| crystal | space group | method | result |
|---|---|---|---|
| triclinic AsIn3Se4Zn | P1 | r2SCAN + spin-orbit coupling | undoped Seebeck coefficient along the best-conducting direction at 600 K -624 uV/K; undoped Seebeck coefficient along the best-conducting direction at 900 K -420 uV/K; intrinsic thermopower along the second most conductive direction at 600 K -749 uV/K; intrinsic thermopower along the second most conductive direction at 900 K -482 uV/K; Seebeck coefficient S of the undoped material at 600 K along the principal axis of lowest conductivity -774 uV/K; Seebeck coefficient S of the undoped material at 900 K along the principal axis of lowest conductivity -496 uV/K |
| TeSeO | P21/m | r2SCAN + spin-orbit coupling | intrinsic Seebeck coefficient at 900 K -544 uV/K |